an O vacancy near the interface of orthorhombic Hf0.5Zr0.5O2(100) on amorphous Al2O3, 2.1 Å into the orthorhombic Hf0.5Zr0.5O2 from interface 1, at a site bonded to 2 Hf + 1 Zr | HSE06 (remark: one site in one model; this method missed its lab check) | ε(+2/+1) above the valence band of orthorhombic-phase Hf0.5Zr0.5O2: 4.11 eV | trap depth ε(+2/+1) below the o-Hf0.5Zr0.5O2 CBM: 1.46 eV | thermodynamic transition level ε(+2/+1) relative to the valence band maximum of amorphous Al2O3: 3.82 eV | E_CBM(a-Al2O3) − ε(+2/+1): 1.62 eV | ε(+1/0) above the valence band of orthorhombic-phase Hf0.5Zr0.5O2: 4.44 eV | trap depth ε(+1/0) below the o-Hf0.5Zr0.5O2 CBM: 1.13 eV
V_O–H pair near the orthorhombic Hf0.5Zr0.5O2(100)/amorphous SiO2 heterointerface, 5.9 Å beyond interface 1, inside orthorhombic Hf0.5Zr0.5O2 | HISS (remark: one site in one model; a metastable level in HSE06; the passivant doesn't stay bonded at the defect; its depth differs with its charge; the same calculation in HSE06 missed its lab check) | ε(+2/+1) above the valence band of orthorhombic-phase Hf0.5Zr0.5O2: 1.71 eV